Calculated properties

GaN(0001) with 3/4 ML OH and 1/4 ML H2O on the top-layer Ga atoms, cell footprint 1.05 nm²
functional: r2SCAN+rVV10
remark: the polar slab has an unscreened field; the slab has a lower form
absolute energy of the slab's highest occupied level (vs. vacuum): -6.60 eV
conduction band minimum of the slab relative to vacuum: -3.56 eV